1. rearranged form of amorphous HfO2 with F, then modified (O replaced by 2 F: 3.3 per nm²), recoil ejection of HfF from the surface, kick along the outward normal to the group HfF as a whole, which has 1 Hf-O and 5 Hf-F bonds to the surface and whose Hf lies 2.21 Å below the highest atom, 1.19 nm² cell at 0 K: r2SCAN molecular dynamics (remark: not checked against measurements; a learned potential made the glass) estimated asymptotic outward kinetic energy of HfF5 for an initial recoil energy of 18.83 eV 3.21 eV, estimated asymptotic outward kinetic energy of HfF5 for an initial recoil energy of 30.73 eV 12.55 eV